Within r2SCAN, Tb3Co2Ge4 in C2/m is found to have a nearest neighbours (Co–Ge) of 2.35 Å, a nearest neighbours (Tb–Co) of 2.91 Å and a nearest neighbours (Tb–Ge) of 2.97 Å.
Within r2SCAN+rVV10, NH4I3 in Pnma is found to have a nearest neighbours (N–H) of 1.03 Å, a nearest neighbours (H–I) of 2.60 Å and a nearest neighbours (I–I) of 2.83 Å.
Within r2SCAN, vanadium diantimonide in Fddd is found to have a nearest neighbours (V–Sb) of 2.83 Å.
Within r2SCAN, Sr2Ag5Sn3 in Ibam is found to have a nearest neighbours (Ag–Sn) of 2.69 Å and a nearest neighbours (Sr–Ag) of 3.39 Å.
Within r2SCAN, Y8C3OSe4 in R-3m is found to have a nearest neighbours (Y–C) of 2.52 Å, a nearest neighbours (Y–O) of 2.57 Å and a nearest neighbours (Y–Se) of 2.86 Å.
half-Heusler yttrium palladium bismuthide was studied in r2SCAN, where its nearest neighbours (Pd–Bi) equals 2.90 Å and its nearest neighbours (Y–Pd) equals 2.90 Å.
Within r2SCAN+rVV10, La5AlTe4 in I4/m is found to have a nearest neighbours (La–Al) of 3.13 Å and a nearest neighbours (La–Te) of 3.23 Å.
Within r2SCAN, KPtO3 in R-3 is found to have a nearest neighbours (Pt–O) of 1.99 Å and a nearest neighbours (K–O) of 2.55 Å.
ordered K1.5Li0.5UTe3 in C2/m was studied in r2SCAN+rVV10, where its nearest neighbours (U–Te) equals 3.07 Å, its nearest neighbours (Li–Te) equals 3.14 Å and its nearest neighbours (K–Te) equals 3.45 Å.
Sr2P7Br in P21/m was studied in r2SCAN, where its nearest neighbours (P–P) equals 2.14 Å and its nearest neighbours (Sr–Br) equals 3.12 Å.
CaPdAu3 in Cmcm was studied in r2SCAN, where its nearest neighbours (Pd–Pd) equals 2.71 Å, its nearest neighbours (Au–Au) equals 2.73 Å and its nearest neighbours (Ca–Au) equals 3.00 Å.
Within r2SCAN+U, Cs3Mo6O2(PO4)2(P2O7)4 in P-1 is found to have a nearest neighbours (P–O) of 1.50 Å, a nearest neighbours (Mo–O) of 1.85 Å and a nearest neighbours (Cs–O) of 2.97 Å.
NaAg2IrCl8 in P2/m was studied in r2SCAN+rVV10, where its nearest neighbours (Ir–Cl) equals 2.32 Å, its nearest neighbours (Ag–Cl) equals 2.51 Å and its nearest neighbours (Na–Cl) equals 2.72 Å.
TmMnGe in Pnma was studied in r2SCAN, where its nearest neighbours (Mn–Ge) equals 2.61 Å and its nearest neighbours (Tm–Ge) equals 2.93 Å.
BaReF8 in P4/nmm was studied in r2SCAN, where its nearest neighbours (Re–F) equals 1.92 Å and its nearest neighbours (Ba–F) equals 2.79 Å.
Ca8Pd2Bi in C2/m was studied in r2SCAN, where its nearest neighbours (Ca–Pd) equals 3.00 Å and its nearest neighbours (Ca–Bi) equals 3.33 Å.
Within r2SCAN, Sr2Pd2Ag in Immm is found to have a nearest neighbours (Pd–Pd) of 2.78 Å, a nearest neighbours (Pd–Ag) of 2.79 Å and a nearest neighbours (Sr–Pd) of 3.10 Å.
Within r2SCAN+rVV10, K8Sb2Se in Immm is found to have a nearest neighbours (K–Se) of 3.25 Å, a nearest neighbours (K–K) of 3.43 Å and a nearest neighbours (K–Sb) of 3.57 Å.
Within r2SCAN, V3CrAl in C2/m is found to have a nearest neighbours (V–Cr) of 2.48 Å, a nearest neighbours (V–V) of 2.53 Å and a nearest neighbours (Cr–Al) of 2.67 Å.
Within r2SCAN, Zr2Zn3In in Fmmm is found to have a nearest neighbours (Zn–Zn) of 2.46 Å, a nearest neighbours (Zn–In) of 2.62 Å, a nearest neighbours (Zr–Zn) of 2.94 Å and a nearest neighbours (Zr–In) of 3.03 Å.
Na2Gd2MgSi4O12F2 in P21/c was studied in r2SCAN, where its nearest neighbours (Si–O) equals 1.60 Å, its nearest neighbours (Mg–F) equals 1.97 Å, its nearest neighbours (Gd–O) equals 2.27 Å and its nearest neighbours (Na–F) equals 2.31 Å.
C8H14CdCl2N6O2 in P-1 was studied in r2SCAN+rVV10, where its nearest neighbours (N–H) equals 1.01 Å, its nearest neighbours (C–H) equals 1.09 Å, its nearest neighbours (C–O) equals 1.22 Å, its nearest neighbours (C–N) equals 1.32 Å, its nearest neighbours (Cd–N) equals 2.21 Å and its nearest neighbours (H–Cl) equals 2.38 Å.
Within r2SCAN, Zr12PtIn3 in P4/mmm is found to have a nearest neighbours (Zr–Pt) of 3.05 Å, a nearest neighbours (Zr–Zr) of 3.05 Å and a nearest neighbours (Zr–In) of 3.13 Å.
Zn2MnS3 in Cc was studied in r2SCAN, where its nearest neighbours (Zn–S) equals 2.34 Å and its nearest neighbours (Mn–S) equals 2.39 Å.